compound; symmetry; system; functional; remark; total spin magnetic moment of the cell [Bohr magnetons]
monoclinic ordered AlP₀.₂As₀.₈; Cm; neutral missing Al atom (site 3 of 5), 30-atom cell; GGA-PBE; doubtful; 1